Simulation summary

Formula	System	Theory	Remark	Result
InGaZnO4 (amorphous, bare surface)	intact adsorbed RuO4, 0.86 nm⁻² coverage	r2SCAN on r2SCAN+rVV10 geometries	one small patch, and a learned potential made the glass	vacuum level with the adsorbate relative to that of the adsorbate-free surface -0.15 eV
a regular Hf-O bond near the interface of amorphous HfO2 on amorphous InGaZnO4	1.5 Å into the amorphous HfO2 from interface 2, total charge 0, reaction: Hf-O + H2 → Hf-H + H-O	r2SCAN	one path at one site in one model; more than one step, with one saddle converged; only H's modes are counted, with one too many at the saddle; not checked against measurements	zero-point energy correction to the forward activation energy, with hydrogen 0.027 eV; zero-point energy of the transition state minus that of the reactant state, with deuterium 0.019 eV; ΔZPE‡_rev (H) -0.075 eV; zero-point correction to the reverse barrier with deuterium -0.053 eV; zero-point vibrational energy (ZPVE) correction to the energy of reaction, with H 0.102 eV; ΔZPE of reaction for D 0.072 eV
cyclo[C(CH3)(SiI2)CHCHCHCH]* → MeCp* + SiI2* on Si-terminated PtSi(011) (b < a < c)	-	r2SCAN+rVV10//rev-vdW-DF2	the same calculation in rev-vdW-DF2 missed its lab check	forward barrier E_a,fwd, referenced to the adsorbed reactant 1.52 eV
substitutional aluminum at the Zr site in the 180° polarization domain wall lying on (100) in Pca2_1 ZrO2	with the tetragonal pattern reversed and the polar layers in register, charge -1, defect at (0, 0, 0) of the non-polar parent's cell, one defect per 51 Å² of wall	r2SCAN+rVV10	-	shortest aluminum bond at the most stable domain-wall position 1.83 angstrom; Bader charge on Al at the lowest-energy domain-wall site 2.59 e; shortest aluminum bond in the energetically preferred domain 1.90 angstrom; Bader atomic charge of Al in the domain where it is most stable 2.59 e
bare (111) face of platinum	reaction [C5H6O2]H* + Hf(NMe2)4 → [C5H6O2]Hf(NMe2)3* + HNMe2 (Hf(NMe2)4 = tetrakis(dimethylamido)hafnium) at a full inhibitor layer of acetylacetone (enol) (bound by Hacac → C5H7O2* + ½ H2; 2.4 per nm²), at a gas pressure of 10 Pa, in a 1.67 nm² simulation cell	transition-state theory on optB88-vdW//r2SCAN+rVV10	not checked against measurements; with estimated vibrations	log10 of the net turnover frequency in s⁻¹ at 150 °C, neglecting competing reactions 4.1; log10 of the net turnover frequency in s⁻¹ at 250 °C, neglecting competing reactions 2.9; log10 of the net turnover frequency in s⁻¹ at 350 °C, neglecting competing reactions 1.5
a-SiO2 (4.1 OH/nm²)	reaction O-H* + RuCp2 → O-Ru(C5H5)* + CpH (RuCp2 = bis(cyclopentadienyl)ruthenium) at a full inhibitor layer of trimethoxy(propyl)silane (bound by Si(nPr)(OMe)3 + H* → SiC5H13O2* + CH4O; 2.8 per nm²), less one molecule per cell,, surface cell area 1.45 nm²	optB88-vdW//r2SCAN+rVV10	not checked against measurements; one patch of a glass that a learned potential made; the slab has a lower form	transition-state energy referenced to the reactants at infinite separation 1.44 eV; activation energy E_a referenced to the adsorbed state 2.41 eV; increase in TS energy caused by the inhibitor, relative to the uninhibited surface, each at its best site 1.19 eV; reaction energy to the adsorbed products, relative to the separated reactants 0.55 eV; reaction energy to the fully separated products, referenced to the separated reactants 1.64 eV
gas-phase reaction Al(CH3)3 + SiF(OSiH3)3 → Al(CH3)2F + Si(CH3)(OSiH3)3	second reactant: a molecular model of a fluoride; surface modeled: silica	transition-state theory with Eckart tunneling on r2SCAN-D4//ωB97X-D3(BJ)	not checked against measurements	log10 k at 100 °C (high-pressure limit, k in cm³ molecule⁻¹ s⁻¹) -22.0; log10 k at 200 °C (high-pressure limit, k in cm³ molecule⁻¹ s⁻¹) -20.7; log10 k at 300 °C (high-pressure limit, k in cm³ molecule⁻¹ s⁻¹) -19.8; log10 k at 400 °C (high-pressure limit, k in cm³ molecule⁻¹ s⁻¹) -19.2
magnesia	point defect Y(Mg), charge +1, defect conc. 1E20 cm-3, w/o free-carrier scattering	r2SCAN + T-matrix and Boltzmann transport	this method missed its lab check on dopants that give free carriers; the defect's scattering is probably a little low	⟨τ_ph-def⁻¹⟩ at 2 THz (IFC perturbation only) 0.11 ns⁻¹; ⟨τ_ph-def⁻¹⟩ at 3 THz (IFC perturbation only) 0.64 ns⁻¹; ⟨τ_ph-def⁻¹⟩ at 4 THz (IFC perturbation only) 2.6 ns⁻¹; ⟨τ_ph-def⁻¹⟩ at 6 THz (IFC perturbation only) 17 ns⁻¹; ⟨τ_ph-def⁻¹⟩ at 8 THz (IFC perturbation only) 78 ns⁻¹; ⟨τ_ph-def⁻¹⟩ at 12 THz (IFC perturbation only) 180 ns⁻¹